Simulation summary

| Crystal | Space group | Case | Theory | Result |
|---|---|---|---|---|
| Li2HgSiTe4 | I-42m | - | r2SCAN+rVV10 | ΔE_f -0.5 eV atom⁻¹ |
| neodymium copper oxide (NdCuO3) | #62 | (0 2 1) slab | r2SCAN+U | E_surf 1.3 J m-2 |